First-principles data

When a Ni-for-Ta substitution (Ni_Ta) in anosovite-type Ta3N5 (on the 8f site with 6 N neighbours at a mean 2.09 Å, with the pure elements as reservoirs) is calculated with rev-vdW-DF2 with HSE06 band edges (remark: not checked against measurements), the ΔHf (EF = E_VBM + Eg/2) is 6.47 eV and the most stable charge state with the Fermi level at midgap is -1 e.

We ran rev-vdW-DF2 with HSE06 band edges on C on Nb's site in B-Nb2O5 [C2/c] (with the pure elements as reservoirs) (remark: not checked against measurements) and found that its ΔHf (EF = E_VBM + Eg/2) is 7.36 eV and its most stable charge state with the Fermi level at midgap is -1 e.

When Sn on Si's site in 4H-SiC [P63mc] (on the 2b site with 4 C neighbours at a mean 1.89 Å, with the pure elements as reservoirs) is calculated with r2SCAN with HSE06 band edges (remark: not checked against measurements), the ΔHf (EF = E_VBM + Eg/2) is 3.03 eV and the most stable charge state with the Fermi level at midgap is 0.00 e.

We ran rev-vdW-DF2 with HSE06 band edges on an Ag-for-Si substitution (Ag_Si) in α-Si3N4 (on the 6c site with 4 N neighbours at a mean 1.74 Å, with the pure elements as reservoirs) (remark: not converged with the cell's size; not checked against measurements) and found that its ΔHf (EF = E_VBM + Eg/2) is 7.91 eV and its most stable charge state with the Fermi level at midgap is -2 e.

We ran rev-vdW-DF2 with HSE06 band edges on a Sb-for-Al substitution (Sb_Al) in zinc-blende AlAs [F-43m] (with the pure elements as reservoirs) (remark: not checked against measurements) and found that its ΔHf (EF = E_VBM + Eg/2) is 2.58 eV and its most stable charge state with the Fermi level at midgap is 1 e.

We ran hybrid DFT (HSE06) on a Li-for-Ti substitution (Li_Ti) in rutile TiO2 (with the pure elements as reservoirs) (remark: a hybrid suits this metal reservoir poorly; not checked against measurements) and found that its ΔHf (EF = E_VBM + Eg/2) is 6.23 eV, its most stable charge state with the Fermi level at midgap is -3 e and its defect formation energy at the valence band maximum (q = -3) is 11.34 eV.

When a Zn interstitial (Zn_i) in zirconium oxide (ZrO2) [P42/nmc] (with the pure elements as reservoirs) is calculated with r2SCAN with HSE06 band edges (remark: a lower state may be missing; not checked against measurements), the ΔHf (EF = E_VBM + Eg/2) is 1.89 eV and the most stable charge state with the Fermi level at midgap is 2 e.

When a Ce-for-In substitution (Ce_In) in wurtzite InN [P63mc] (with the pure elements as reservoirs) is calculated with rev-vdW-DF2 with HSE06 band edges (remark: an unsure finite-size correction; not checked against measurements), the ΔHf (EF = E_VBM + Eg/2) is -3.65 eV and the most stable charge state with the Fermi level at midgap is 1 e.